Simulation summary

According to r2SCAN+rVV10, C7H7NS4W in P-1 has a mean Bader atomic volume of nitrogen of 12.8 Å^3, a mean Bader atomic volume of hydrogen of 6.2 Å^3, a mean Bader atomic volume of tungsten of 13.9 Å^3, a mean Bader atomic volume of carbon of 9.6 Å^3 and a mean Bader atomic volume of sulfur of 29.6 Å^3.